Simulation summary

crystal  theory  remark  result
P63/mmc GaSe(0001) on P42/mnm MgF2(110)  r2SCAN+rVV10 with HSE06 band edges  -  valence-band offset (film minus the substrate) 5.84 eV; conduction-band offset (film minus the substrate) -1.99 eV
Pd(111) on Ti2N(111) (anti-rutile structure)  r2SCAN+rVV10  this method failed its lab check  ideal work of separation 3.97 J/m²; effective work of adhesion min(W_sep, 2γ_metal) 3.78 J/m²; contact angle 0 degrees
crystalline Mo3VN4/amorphous ZrO2  r²SCAN  a learned potential made the glass  metal work function after separation from the dielectric 3.484 eV; ideal work of separation with unrelaxed surfaces 2.177 J/m²
InAlP (In fraction 0.375)/GaAs heterostructure on GaAs(110)  HSE06+SOC  -  conduction-band offset (second layer minus the first layer) -0.091 eV; valence-band offset (first layer minus the second layer) -0.796 eV; computed E_g(first layer) 2.192 eV; computed E_g(second layer) 1.304 eV
double-layer MgI2  r2SCAN+rVV10  -  W_sep 0.181 J/m²; tangential stiffness 8.3 GPa/nm; van der Waals gap (nucleus to nucleus) 3.561 Å
R-3m KLaTe2(10-14) on Ia-3 In2O3(110)  r2SCAN+rVV10  -  ideal work of separation 1.24 J/m²; shortest interatomic distance across the interface 2.21 Å; interfacial dipole 0.02 eV
Im-3m Cs(100) on R-3m RbNdO2(0001)  r2SCAN+rVV10  -  shortest interatomic distance across the interface 2.87 Å; interfacial dipole 3.53 eV
YScO3(001)/Al(110) stack  r2SCAN+rVV10  an idealized interface; this method failed its lab check  inverse interface capacitance with both electronic and lattice screening 0.6 m²/F; EOT increase with ions allowed to relax 0.2 Å
P6/mmm NbB2(0001) on P-3m1 SrZn2P2(0001)  r2SCAN+rVV10  this method failed a lab check: work of separation  ideal work of separation 2.78 J/m²
film of V2AlC on c-BN(110)  r²SCAN  -  interfacial energy γ 2.37 J/m²
CoAl(110) on ZrO2(110) (polar orthorhombic hafnia structure)  r2SCAN+rVV10  -  equilibrium interfacial distance d_0 1.75 Å
Ge2As2Te5(0001)/tetragonal ZrO2(101)  r2SCAN+rVV10 with HSE06 band edges  -  valence-band offset (film minus the substrate) 3.18 eV; conduction-band offset (film minus the substrate) -2.06 eV
YSb(100)/SrTiN2(001) stack  r2SCAN+rVV10  -  shortest interatomic distance across the interface 3.36 Å; interfacial dipole 1.31 eV
NiB(110)/Y2Ti2O7(110) stack  r2SCAN+rVV10  this method failed a lab check: work of separation  ideal work of separation 1.27 J/m²
film of LaIr5 on ZnS(001)  r²SCAN  -  interfacial energy γ -0.95 J/m²
PtSb(10-11)/ZrTe2(0001) stack  r2SCAN+rVV10  -  ideal work of separation 0.78 J/m²; shortest interatomic distance across the interface 2.61 Å; CPD 0.02 eV